Calculated properties

r2SCAN+rVV10//rev-vdW-DF2 run on the reaction CH3CH(CH3)OH* → CH3CH(CH2)OH* + H* on Rh(111) precovered with 3.0 CH2CHCH2 per nm², 1.01 nm² cell (remark: the same calculation in rev-vdW-DF2 missed its lab check on clean surfaces' barriers; any barrier to entering the layer is left out; the slab's lower magnetic state isn't used) finished: E_TS − E(gas-phase reactant) = -0.02 eV
RPBE//rev-vdW-DF2 run on MoO2Cl2* → MoOCl2* + O* on Mo(110) already carrying 14.3 × 10¹⁴ Al adatoms/cm², supercell area of 1.12 nm² finished: E_TS − E(gas-phase reactant) = -1.49 eV, E_TS(covered) − E_TS(clean), both relative to the gas phase = 1.31 eV